Computed values

formula	space group	functional	result
OsAs4	C2/m	DFT-r2SCAN	rigidity modulus 82 GPa; Young's modulus of elasticity 202 GPa
hexagonal Zr2PbC	P63/mmc, No. 194	DFT-r2SCAN	magnetic moment per atom 0.00 μB per atom
cubic Y3Ni3Sb4	I-43d, No. 220	r2SCAN+rVV10, with independent particles	imaginary refractive index k of the film at 365 nm 2.58; film n at 365 nm 3.12
hexagonal LuCuGe	P-6m2, No. 187	DFT-r2SCAN	rigidity modulus 59 GPa; Young's modulus of elasticity 147 GPa
M'-LuTaO4	P2/c	Boltzmann equation in r2SCAN	r2SCAN BTE coherent share of κ_lat at room temperature 7.00 %; max/min LTC anisotropy at room temperature (DFT-r2SCAN + BTE) 2.06; r2SCAN phonon thermal conductivity κph in the direction of poorest heat conduction at room temperature 2.98 W m-1 K-1; mean fractional phonon linewidth at room temperature from r²SCAN Boltzmann transport calculations 2.30 %; average lattice thermal conductivity at room temperature from the Boltzmann transport equation with r2SCAN 4.82 W m-1 K-1
trigonal Fe4AlGe	P3m1, No. 156	DFT-r2SCAN	enthalpy of formation -0.05 eV per atom
orthorhombic Li2SiO3	Cmc21, No. 36	r2SCAN+rVV10	magnetic moment per atom 0.00 μB per atom
tetragonal Ba3Sc2F12	P4/mbm, No. 127	DFT-r2SCAN	enthalpy of formation -4.28 eV per atom